When wz-Al0.75Sc0.25N with Hf and compensating vacancies on 6.25% and 2.08% of the cation lattice sites, respectively ((0001) film, -1% epitaxial strain, one Al32Sc12Hf3N48 SQS supercell, single-domain state) is calculated with r2SCAN+rVV10 (remark: not checked against measurements), the piezoelectric constant e33 is 2.52 C/m², the piezoelectric constant e31 is -0.71 C/m², the piezoelectric constant e15 is -0.28 C/m² and the piezoelectric constant e31,f of a clamped film is -2.11 C/m².